With r²SCAN, we obtain for γ0-Li₂MgSiO₄ a mean Bader charge (Li) of 0.90 e, a mean Bader charge (Mg) of 1.75 e, a mean Bader charge (Si) of 3.31 e and a mean Bader charge (O) of -1.71 e.

Calculations on SrMg₂Zn₂Si₂ in #166 with r²SCAN yield a formation energy of -0.21 eV per atom.

With HSE, we obtain for EuGeRuO6 in P312 a calculated least direct gap of 2.54 eV.

With r²SCAN, we obtain for Fr₃LiF₄ in #12 a field gradient Vzz (Li) of -0.057 ×10²¹ V/m², a field gradient's asymmetry (Li) of 1, a quadrupole coupling size (Li) of 0.055 MHz and a highest NQR line (Li) of 0.032 MHz.

With r2SCAN+rVV10, we obtain for La₂Hf₂O₅Te₂ in #139 an energy above hull of 104 meV/atom, a cohesive energy of 6.93 eV/atom, a density of 7.20 g/cm³ and a formation energy with spin-orbit coupling of -3.186 eV/atom.

With r2SCAN+rVV10 shifted to the HSE06 gap, we obtain for CsNpTe₂ in #194 a refractive index at long wavelengths of 2.47, an electronic permittivity of 6.10, a refractive index at 589 nm of 2.93, a birefringence at long wavelengths of 0.306, a birefringence at 589 nm of 0.854 and an onset of direct absorption at 1 per μm of 1.88 eV.

With r²SCAN, we obtain for Sr2Pt2GaAl in Ibam a width of hyperbolic range of 0.66 eV and a mean interband ε2 from 800 to 2500 nm of 20.

Calculations on CuZn₃ in #59 with r²SCAN yield a mean Bader charge (Cu) of -0.21 e and a mean Bader charge (Zn) of 0.07 e.